DFT results

Formula  Space group  Theory  Result
NbPS  No. 71  DFT (r2SCAN)  logarithmic average phonon frequency ω_log in r2SCAN 19.5 meV; London magnetic penetration depth of the defect-free crystal from r2SCAN 91 nm; ξ_clean (r²SCAN) 80 nm; Fermi-surface variation of the superconducting energy gap Δ calculated with r2SCAN 131 %; electron–phonon coupling constant times mean square phonon energy in r2SCAN 388 meV²
CaPd4Si2  No. 136  DFT (r2SCAN)  logarithmic average phonon frequency ω_log in r2SCAN 16.9 meV; London magnetic penetration depth of the defect-free crystal from r2SCAN 51 nm; ξ_clean (r²SCAN) 2002 nm; electron–phonon coupling constant times mean square phonon energy in r2SCAN 201 meV²